Calculated properties

## Ba1 O6 Rh2 Sn1 (Cmcm)
HSE06 results
atomic volume: 15 A^3/atom

## Ga1 O3 V1 (R-3)
r2SCAN+U results
maximum atomic magnetic moment μ_max: 1.50 μ_B
magnetization: 0.00 T
E(lowest non-FM order) − E(FM): -18 meV per magnetic atom

## O2 Sb1 Tl1 (C2/c)
r2SCAN+rVV10 results
total magnetic moment per atom: 0.0 μB/atom

## TaNS (R-3m)
HSE06 results
total magnetic moment per atom: 0.0 μB/atom

## LiZr2Ir2CuSn2 (R3m), temperature: 600, bands: hse06, carriers: holes, doping: 19
strained cells' stresses (r2SCAN+rVV10) results
longitudinal modulus M passed to AMSET: 232 GPa

## cubic boron nitride, carriers: holes, per-atom: 0.05
r2SCAN results
r2SCAN superconducting transition temperature at a doping of 0.05 holes per atom: 5.7 K
anisotropic T_c at a doping of 0.05 holes per atom (r2SCAN): 5.7 K
electron-phonon coupling strength calculated with r2SCAN at a hole concentration of 0.05 per atom: 0.42
r2SCAN logarithmically averaged phonon energy ħω_log at a doping of 0.05 holes per atom: 98.6 meV

## NiSnO3 (nickel stannate) (R-3)
r2SCAN+U results
theoretical minimum direct band gap: 2.46 eV

## N13 Si4 Ti7 (R-3m)
r2SCAN, from the optical spectrum results
intraband plasma energy ħω_p: 3.28 eV

## Ru2 Si1 Zr1 (Fm-3m)
r2SCAN results
atomic volume: 15 A^3/atom

## Al3 Mg1 Sb3 Te3 Zn2 (P2_1)
G0W0 from r2SCAN, before the exciton results
theoretical QP gap E_g (G₀W₀, no e–h interaction): 2.53 eV

## H2 S1 Sc2 (P-3m1)
r2SCAN results
E_f: -1.3 eV per atom

## Cu3TaTe4 (P-43m), temperature: 600, bands: hse06, carriers: electrons, doping: 19
AMSET without the carriers' screening of phonons (r2SCAN's bands fitted to HSE06's, with spin-orbit coupling) results
fraction of electron scattering due to polar phonons in the pure crystal at 600 K: 74 %
intrinsic electron–polar-phonon scattering rate at 600 K: 20.9 per ps
n-type electrical conductivity from AMSET at a carrier density of 10¹⁹ cm⁻³ and T = 600 K: 46 S/cm
S (AMSET, n_e = 10¹⁹ cm⁻³, T = 600 K): -514 μV/K

## Ge3Te4 (R-3m)
r2SCAN results
electrical resistivity at 300 K: 68 μΩ cm

## Ta2 Tc1 W1 (Fm-3m)
r2SCAN, from the Fermi surface results
⟨ω_p⟩: 6.66 eV

## Ga2 Li1 Pd1 (Fm-3m)
r2SCAN results
electrical resistivity at 300 K: 11 μΩ cm

## MoSeS (molybdenum sulfide selenide) (P-3m1)
r2SCAN+rVV10 results
ρ: 5.93 g/cc
energy relative to competing phases: 13 meV/atom
cohesive energy per atom: 4.79 eV per atom

## Be1 Mg1 Te2 (I-42d)
DD-RSH-CAM with spin-orbit coupling results
theoretical lowest direct band-to-band transition energy minus band gap in DD-RSH-CAM: 0.00 eV

## B6 Li1 Si3 (Cmce)
time-dependent r2SCAN results
main peak position of the TDDFT energy-loss function: 19.8 eV

## Cl12 Mn1 V5 (P-3m1)
r2SCAN+U+rVV10 results
maximum atomic magnetic moment μ_max: 4.47 μ_B
magnetization: 0.00 T
E(lowest non-FM order) − E(FM): -24 meV per magnetic atom

## F6 Rb3 Tb1 (I4/mmm), (101) surface plane
r2SCAN results
remark: perhaps lowered by a distortion
surface energy per unit area: 0.5 J/m^2

## Ni3InN (Pm-3m), spin-orbit: if heavy
r2SCAN with the coupling to phonons results
linear specific heat coefficient γ_el (r2SCAN, incl. any SOC correction): 4.29 mJ/(mol K²)

## Cs1 I5 Yb2 (Cmcm)
HSE06 results
total magnetic moment per atom: 0.0 μB/atom

## AgZn2InTe4 (I-42m)
r2SCAN+rVV10 results
bulk modulus B_0: 48 GPa

## CaB2O4 (calcium metaborate) (P2_1)
r2SCAN results
ρ: 3.32 g/cc
energy relative to competing phases: 43 meV/atom
cohesive energy per atom: 6.58 eV per atom
experimental value: CaB2O4 (II, Pccn): density = 2.885 g/cm³ (high-pressure form)

## Al2 Au1 Cu1 O4 (P-6m2)
r2SCAN+U results
ρ: 7.45 g/cc
energy relative to competing phases: 59 meV/atom

## As1 Si1 Ta1 (P4/nmm), spin-orbit: if heavy
the Boltzmann equation for a metal (on r2SCAN's electron-phonon coupling, with PBEsol's spin-orbit correction) results
r2SCAN electron-phonon resistivity at 300 K, SOC-corrected where applicable: 61.46 μΩ cm
electrical resistivity due to phonon scattering at 300 K along the least resistive direction: 58.95 μΩ cm
maximum-to-minimum directional resistivity ratio: 1.14
electronic mean free path ℓ at T = 300 K from r²SCAN, with any spin–orbit coupling correction included: 7.3 nm
τ_Drude (300 K, r2SCAN, SOC-corrected where applicable): 16.1 fs
r2SCAN resistivity of a square wire of width 8 nm at 300 K, including any spin-orbit correction: 109.8 μΩ cm

## Cd2 Hg1 Sb4 Zn1 (Pc)
r2SCAN results
E_f: -0.1 eV per atom

## Al3 Pd4 Zn1 (I4/mmm), (101) surface plane
r2SCAN results
surface energy per unit area: 1.5 J/m^2

## Ba8Fe7GaSi4O28 (P1)
r2SCAN+U results
E_f: -2.7 eV per atom

## NF3 (nitrogen trifluoride) (R3c)
HSE06 results
theoretical minimum direct band gap: 9.08 eV

## Ca2 K1 Na1 O16 Re2 W2 (P2)
r2SCAN results
E_f: -2.4 eV per atom

## Ru4 Sc3 Sn1 (P4/mmm), (112) surface plane
r2SCAN results
surface energy per unit area: 1.9 J/m^2